ωB97M-V//ωB97X-D3(BJ) run on gaseous B(NMe2)2⁺, cation of: bis(dimethylamido)boron finished: lowest-energy spin multiplicity = 1
ωB97M-V//ωB97X-D3(BJ) run on gaseous Se(OH)⁺, cation of: hydroxoselenium finished: lowest-energy spin multiplicity = 3
ωB97M-V//ωB97X-D3(BJ) run on gaseous AuS⁺, cation of: gold monosulfide finished: lowest-energy spin multiplicity = 3
ωB97M-V//ωB97X-D3(BJ) run on gaseous Fe(OH)⁺, cation of: hydroxoiron finished: lowest-energy spin multiplicity = 5
ωB97M-V//ωB97X-D3(BJ) run on gaseous Cr(PF3), name: (trifluorophosphine)chromium finished: lowest-energy spin multiplicity = 7
ωB97M-V//ωB97X-D3(BJ) run on gaseous Cu(OAc)2⁻, rearranged, anion of: bis(acetato)copper finished: lowest-energy spin multiplicity = 1
ωB97M-V//ωB97X-D3(BJ) run on gaseous IrI(CO)⁻, anion of: carbonyliodoiridium finished: lowest-energy spin multiplicity = 2
ωB97M-V//ωB97X-D3(BJ) run on gaseous AsH(NMe2)⁺, cation of: (dimethylamido)hydridoarsenic finished: lowest-energy spin multiplicity = 1
ωB97M-V//PBE0-D3(BJ) run on gaseous HfI2 (remark: spin-contaminated) finished: spin multiplicity 2S+1 of the electronic ground state = 1
ωB97M-V//ωB97X-D3(BJ) run on gaseous V(iPr)Cl3⁻, anion of: trichloro(isopropyl)vanadium finished: lowest-energy spin multiplicity = 3
ωB97M-V//ωB97X-D3(BJ) run on gaseous HfCl2(OMe)⁻, anion of: dichloro(methoxo)hafnium finished: lowest-energy spin multiplicity = 1
ωB97M-V//PBE0-D3(BJ) run on gaseous P(OH)2 finished: spin multiplicity 2S+1 of the electronic ground state = 2
ωB97M-V//ωB97X-D3(BJ) run on gaseous IrMeCl3⁻, anion of: trichloro(methyl)iridium (remark: a ground state's spin is unsure) finished: lowest-energy spin multiplicity = 1
ωB97M-V//ωB97X-D3(BJ) run on gaseous Ni(tmeda)ClI, tmeda: tetramethylethylenediamine finished: 2S+1 (ground state) = 3
ωB97M-V//PBE0-D3(BJ) run on gaseous TiEt2 finished: spin multiplicity 2S+1 of the electronic ground state = 3
ωB97M-V//ωB97X-D3(BJ) run on gaseous CoCl2(NH2), name: amidodichlorocobalt finished: lowest-energy spin multiplicity = 5